Computed values

* AlInS₂ (Cc), lattice fixed to that of InAlSe₂: HSE calculated smallest direct gap 2.277 eV
* Se₈Sn₃Te (R3̄m): HSE06+D3(BJ) (remark: doubtful: the gap is so narrow that the bands may be crossed or inverted) calculated smallest direct gap 0.984 eV
* Br₂Cl₂Pt (P2/m): HSE12 calculated smallest direct gap 2.034 eV
* Ga5Sb3Se3 (Pmm2): DD-r²SCANH calculated smallest direct gap 0.912 eV